First-principles data

With rev-vdW-DF2, we obtain for molybdenum atom replacing hafnium in a free-standing 1T-HfSe₂ monolayer (remark: a shallow level, mostly set by the cell's size; depends on the cell's size; such values missed their lab check) a (0/−) defect level above the top of the valence band of 0.16 eV, a (0/−) defect level below the bottom of the conduction band of 0.40 eV and an ε(0/-1) vs. vacuum of -5.53 eV.
With r²SCAN on HSE06 geometries, we obtain for Fe_Zn in ZnO (zinc monoxide) (charge +1, spin 5/2, about C3v symmetry, nucleus: Zn with 4 O at 1.95 to 2.04 Å, 3.24 Å from the atom with the most spin, mean of 3 alike) (remark: the isotropic part lacks core polarization) a ⁶⁷Zn isotropic hyperfine interaction A_iso of 0.44 MHz and a ⁶⁷Zn anisotropic hyperfine constant b (A∥ = a + 2b) of 0.22 MHz.
Calculations on wurtzite Al0.75Sc0.25N with Y on 16.7% of the cation sites ((0001) film at 0% biaxial strain, one quasi-random Al28Sc12Y8N48 cell, lowest unconstrained path found for polarization reversal in 48 formula units) with PBEsol (remark: not checked against measurements) yield a switching barrier Eb of 47.3 meV per formula unit.
Calculations on the Cᵢ-Ge_Si complex in Si (elemental silicon) (charge 0, atom: Ge with 4 Si at 2.41 to 2.50 Å, part of the defect) with HSE06 ΔSCF on r²SCAN geometries (remark: such values missed their lab check; one k-point can split like atoms by about 0.3 eV) yield a Ge 2p core-level shift with respect to Ge_Si in the 0 charge state of 0.09 eV.
With HISS, we obtain for a gallium dangling bond back-bonded to three nitrogen atoms near the interface of SiO₂ on polar GaN faces (0.7 Å into the GaN from interface 1, the Ga face, (0001), of GaN against SiO2, total charge 0, reaction: among the atoms of Ga• + HF, a step that breaks N-Ga, Ga-F and O-H and forms Ga-H, Ga-F and Ga-O) (remark: one path at one site in one model; not checked against measurements) a reaction energy, ΔE of 1.28 eV.
Calculations on Cᵢ in m-hafnium(IV) oxide (net spin 0 μB at charge 0 and 1 μB at charge -1, in a metastable form at charge -1) with DD-r²SCAN (remark: one charge is never the lowest (negative U)) yield a mass-weighted lattice relaxation ΔQ between the 0 and -1 charge states of 4.23 amu^½ Å and a maximum atomic displacement between charge states 0 and -1 of 0.43 Å.
Calculations on an In atom (bonded to 5 O; 3.54 Å from the defect) at interstitial H (charge -1; as a hydroxyl; nearest metals Zn at 2.4 Å, Zn at 2.4 Å, Zn at 2.5 Å, In at 2.8 Å and In at 2.9 Å) in non-crystalline In–Ga–Zn oxide with [In]:[Ga]:[Zn] = 3:1:2 with r2SCAN (remark: such values missed their lab check, which had only other elements; a learned potential made the glass; metals trap two of the electrons, and in HSE06 such forms are almost never as stable as charge +1) yield an indium-115 quadrupolar coupling C_Q of 401 MHz and a quadrupole asymmetry parameter η of 0.89.
Calculations on a ferroelectric Pca2_1 Hf₀.₅Zr₀.₅O₂(111) film sandwiched between Ru(0001) electrodes under short-circuit conditions (6 cation planes thick, ordered alloy, hcp Ru strained to fit the film, abrupt single-domain model, polarization counted from cubic fluorite, with 1/2 O removed and 1/2 N added for each outermost cation at its top interface, at the bottom electrode) with PBEsol on r²SCAN+rVV10 geometries (remark: the same calculation in r2SCAN+rVV10 missed its lab check; includes any change in the interface's bonding) yield a Φn(P away from electrode) − Φn(P toward electrode) of -0.24 eV.
With LDA, we obtain for polar orthorhombic HfO₂ (space group Pca2_1) with 12.5% of the cations replaced by Al and 6.25% of the anions replaced by F (stress-free, one quasi-random Hf28Al4O60F4 cell, single domain, axis 1 the long one and 3 along the polarization as counted from fluorite) (remark: not checked against measurements; a more distorted form of the stress-free polar phase is lower; uncertain, as one strain is very soft) a piezoelectric strain constant d33 of -1.4 pm/V, a piezoelectric strain constant d31 of -5.8 pm/V, a piezoelectric strain constant d32 of -2.1 pm/V, a piezoelectric strain constant d15 of -5.6 pm/V and a piezoelectric strain constant d24 of 6.0 pm/V.
Calculations on D019 lanthanum trialuminide (r2SCAN structure) with r2SCAN yield a ⟨vF⟩ of 6.03 ×10⁵ m/s.
Calculations on the surface reaction Al(N(CH₃)₂)3F(ads) → Al(N(CH₃)₂)3(ads) + F(ads) on IrAl(110) with mixed Al/Ir termination with r²SCAN+rVV10//rev-vdW-DF2 (remark: the same calculation in rev-vdW-DF2 missed its lab check) yield an energy barrier for the surface reaction from the adsorbed initial state of 0.97 eV.
With ωB97M-V//ωB97X-D3(BJ), we obtain for the gas-phase dissociative ionization e⁻ + CoO(OH) → Co(OH)⁺ + O + 2 e⁻ (remark: not checked against measurements; unsure, as CCSD(T) disagrees) a minimum energy thermochemically required for the reaction at 0 K of 12.15 eV.
With rev-vdW-DF2, we obtain for the reaction CH2CC* → CHCC* + H* on Cu(111) (remark: not checked against measurements) a reaction energy relative to isolated adsorbed species, without coadsorbate interactions of 0.76 eV.
With rev-vdW-DF2, we obtain for the band of the antisymmetric N-H stretch of weakly hydrogen-bonded NH2 bonded to Hf and Si (one mode per cell) at the reacting site before the step N-HfCl3* + NH3 → N-HfCl2(NH2)* + HCl (earlier: HfCl4 binds at N-H and loses Cl as HCl) on β-Si3N4(0001) with 6.0 NH2 and 6.0 NH per nm² (1.5 nm² cell) (remark: such values missed their lab check in r2SCAN+rVV10) a vibrational frequency in the harmonic approximation of 3447 1/cm.
With ωB97M-V/SMD//B3LYP-D4, we obtain for the hydrolysis in aqueous acid (H₃O⁺) of the silicon–nitrogen bond of SiH₂(NH₂)-NHSiH₃ (a cluster representing hydrogen-rich nitride or polysilazane) (3 further explicit waters, etchant at 1 mol/L, associative path) (remark: this method missed its lab check; probably overstates the barrier, as another protonated group would leave first; rough, as its top isn't a saddle; ωB97M-V's Si-N barriers are far below those from measured etch rates) a ΔG‡(25 °C, largest rise from reactants or any earlier minimum) of 23.2 kJ mol⁻¹ and a lg(k/s⁻¹) per bond from Eyring theory at 25 °C and c(etchant) = 1 mol/L of 8.7.
With r²SCAN+rVV10//rev-vdW-DF2, we obtain for the reaction Al(acac)(CH3)2* → Al(CH3)2* + acac* on Ru(10-15) (acac: acetylacetonate) (remark: this method puts whole depositions too far uphill) a reaction energy relative to isolated adsorbed species, without coadsorbate interactions of -0.26 eV.
Calculations on a free-standing (01-12) film of 8 cation layers cut from α (corundum, R-3c) Ga2O3 (indexed on a 5.0 × 5.0 × 13.4 Å cell, with 1 H2O taken up on each face per 27 Å² cell) with r²SCAN on r²SCAN+rVV10 geometries (remark: not checked against measurements; sensitive to the arrangement of H) yield a magnitude of the vacuum-level offset between the two faces of 0.00 eV.
Calculations on H₃O⁺-mediated Si–O bond hydrolysis in Si(OH)₂F–OSiH₃ (SiO₂ cluster model) in aqueous solution (4 further explicit waters, etchant at 1 mol/L, an alternative to the lowest path found, associative path) with r²SCAN-D4/SMD//B3LYP-D4 (remark: this method missed its lab check; probably too high, as the hydronium must stay beside the bond) yield a ΔG‡(25 °C, largest rise from reactants or any earlier minimum) of 63.4 kJ mol⁻¹.
Calculations on the Oᵢ-C_Al complex in sapphire (aluminum(III) oxide) (charge +2, spin 1/2, about C1 symmetry, nucleus: O with 1 O at 1.40 Å and 1 C at 1.41 Å, part of the defect, 2.08 Å from the atom with the most spin) with DD-PBE0 on HSE06 geometries yield a ¹⁷O Fermi contact term of -155 MHz, an A_dip(¹⁷O) (A∥ = A_iso + 2A_dip) of -13.1 MHz and a net unpaired spin inside the atomic Voronoi polyhedron of 0.075 electrons.
Calculations on the gas-phase reaction InCl2(OMe) → InCl2 + OMe with CCSD(T)//PBE0-D3(BJ) (remark: not checked against measurements) yield a bond dissociation energy at 298 K (as an enthalpy) of 287.3 kJ mol⁻¹.
Calculations on gaseous Cu(dmap) (name: (1-dimethylamino-2-propoxo)copper) with ωB97M-V without VV10//ωB97X-D3(BJ) (remark: not checked against measurements) yield an electronic contribution to the mean static polarizability of 14.6 Å^3.
With r²SCAN on r²SCAN+rVV10 geometries, we obtain for a free-standing Hf₀.₅Zr₀.₅O₂ slab (parent phase: polar orthorhombic Pca21, orientation: (111), cation layers: 5) (polar axis c, Hf and Zr in alternate planes, with 2 × (O replaced by NH) on each face per 45 Å² cell) (remark: not checked against measurements) an E_rel of the parent crystal (reference: bulk monoclinic P21/c) of 54.6 meV per cation.
Calculations on gaseous RuHF3 (name: trifluorohydridoruthenium) with PBE0-D3(BJ)//ωB97X-D3(BJ) (remark: a ground state's spin is unsure) yield a singlet-to-triplet electronic energy change of -0.02 eV.
With PBEsol on r²SCAN geometries, we obtain for Ru on N's site in Ti2AlN (P63/mmc) (remark: not checked against measurements) a heat of solution of ruthenium (references: bulk Ru, N₂) of 8.17 eV.
With LDA, we obtain for polar orthorhombic (Pca21) HfO₂ with La on 18.8% of the cation sites and compensating vacancies on 4.69% of the O sites (stress-free, one quasi-random Hf26La6O61 cell, single domain, axis 1 the long one and 3 along the polarization as counted from fluorite) (remark: not checked against measurements; the polar phase is strongly distorted) an e33 of -0.77 C/m2, an e31 of -0.65 C/m2, an e32 of -0.49 C/m2, an e15 of 0.10 C/m2 and an e24 of 0.44 C/m2.
With LDA, we obtain for polar orthorhombic (Pca21) ZrO₂ with Sr on 6.25% of the cation sites and compensating vacancies on 3.12% of the O sites ((001) film at +2% biaxial strain, one quasi-random Zr30Sr2O62 cell) (remark: not checked against measurements) a mean static k value at fixed strain of 27.1, an εzz^S (static, z along the film normal) of 29.2, a mean high-frequency relative permittivity of 5.35, a low-frequency dielectric constant along [100], the long axis, at constant strain of 23.4, a static dielectric constant along b at fixed strain of 28.8 and an εc at fixed strain (static, polar axis) of 29.2.
With r²SCAN ΔSCF on r²SCAN+rVV10 geometries, we obtain for a W atom (bonded to 6 F, and to 2 Si and Ti of the surface) of intact adsorbed WF6 on bare C54-TiSi2(001) (coverage 0.64 per nm²) (remark: its lab check passed, but had no case like this; the thin slab distorts; the surface is metastable, as it has a lower form; its calibration, in a metal, may not carry over; at best metastable, as a reacted form is lower; less sure for a transition metal in a compound) a W 4f7/2 core-electron binding energy (CEBE) from EF on a scale anchored to one measured line of 33.27 eV.
With rev-vdW-DF2//PBE0-D3(BJ), we obtain for the gas-phase reaction AlH2(iPr-amd) → AlH2(CH3) + CH3CH(CH3)NC(CH3)NCHCH3 (iPr-amd: N,N'-diisopropylacetamidinate) (remark: the same calculation in ωB97M-V missed its lab check) an enthalpy change for the reaction at 298 K of 259.8 kJ mol⁻¹.
Calculations on an isolated neutral Li–Nb atom pair (lowest electronic state found) with scalar-relativistic r²SCAN yield a HOMO level at 1.4 Å separation of -3.46 eV, a HOMO level at 1.5 Å separation of -3.23 eV, a HOMO level at 1.6 Å separation of -3.38 eV, a HOMO level at 1.8 Å separation of -3.05 eV, a HOMO level at 2 Å separation of -2.84 eV and a HOMO level at 2.2 Å separation of -2.68 eV.
With LAK on r²SCAN geometries, we obtain for an O atom (bonded to 1 In, 1 Ga and 1 Zn; 3.19 Å from the defect) at interstitial H (charge -1; as H on metal; nearest metals Zn at 1.6 Å, Zn at 1.8 Å, Ga at 2.6 Å, Zn at 2.7 Å and In at 3.2 Å) in non-crystalline InGaZnO₄ (remark: such values missed their lab check; a learned potential made the glass; usually not the lowest form at this charge) a ¹⁷O NMR quadrupolar coupling parameter C_Q of 4.73 MHz.
With RPBE on rescaled r²SCAN geometries, we obtain for Bᵢ in Ni₃Si (trinickel silicide) (Pm-3m) (under 1 bar each of B2H6 and H2, if no compound forms) (remark: not checked against measurements; beyond the dilute limit, so only a formal value) a log₁₀ solubility of B (B/host atomic ratio) at 400 °C of -1.3 and a log₁₀ solubility of B (B/host atomic ratio) at 800 °C of 0.9.
Calculations on the Va_N-Si_Ga complex in GaN (gallium mononitride) (net spin 1 μB at charge +3 and 0 μB at charge +2, in a metastable form at charge +3) with HISS (remark: one charge is never the lowest (negative U); the pair isn't bound at some charges; such values missed their lab check) yield a Franck–Condon energy EFC in final charge state +3, from the ground-state geometry of initial charge state +2 of 0.95 eV, a Huang–Rhys factor in charge state +3, starting from the geometry of charge state +2 of 33, an effective mode energy in charge state +3, one-dimensional +3/+2 configuration coordinate of 26 meV, a Franck–Condon energy EFC in final charge state +2, from the ground-state geometry of initial charge state +3 of 1.05 eV, a Huang–Rhys factor in charge state +2, starting from the geometry of charge state +3 of 31 and an effective mode energy in charge state +2, one-dimensional +3/+2 configuration coordinate of 31 meV.